Computed values

When one impact of a neutral 15 eV Ar atom on pristine Si(100) in the p(2×2) asymmetric-dimer structure (incident along the normal, aimed at a point 0.1 Å from the middle of the widest gap between the top atoms, on a line that passes 2.00 Å from Si 1.4 Å below the top and 0.10 Å from Si 2.7 Å below the top, slab at 0 K, depths below the host's highest atom, negative above it) is calculated with r2SCAN molecular dynamics (remark: one trajectory, not a mean), the increase in potential energy at t = 87.7 fs is 8.49 eV, the increase in potential energy at t = 212.7 fs is 9.10 eV, the increase in potential energy at t = 338.7 fs is 9.31 eV, the increase in potential energy at t = 464.7 fs is 8.35 eV, the increase in potential energy at t = 587.7 fs is 6.53 eV and the increase in potential energy at t = 629.7 fs is 5.16 eV.